Calculated properties

compound & space group & system & method & V/N [Å^3/atom] \\
\hline
monoclinic ZrBaAs$_{2}$O$_{8}$ & No. 12 & - & DFT (PBEsol) & 16 \\
RuCoNiAl3 & P4mm & -1% biaxial strain in the (001) plane & DFT (PBEsol) & 12 \\